DFT results

| compound | system | theory | r(In-N) between the central atom and the ligand [Å] | IAO atomic charge at the In centre [e] | Q_Bader of the central In [e] |
|---|---|---|---|---|---|
| gaseous In(triaz) | triaz: 1,3-diisopropyltriazenido | PBE0-D3(BJ) | 2.354 | 0.33 | 0.66 |